DFT-r2SCAN gives LiVNbO₄ in P4₃22, #95 (remark: not the ground state; doubtful: it includes the strain energy of another functional's geometry) a ΔH_f of -2.59 eV/atom.
DFT (LDA) predicts that Sc₂GaAlO₆ in P6̄m2, #187 (at 12 GPa) has a m_h* (harmonic average over directions) of 1.066 m_0.
PBE+D3(BJ) gives Al3GaAs4 in P-43m (-2.25% biaxial strain in the (111) plane) a volume per atom of 22.1 Å³ per atom.
DFT-r2SCAN predicts that CSi₁₁ in C222, #21 has a theoretical electronic band gap of 0.00 eV.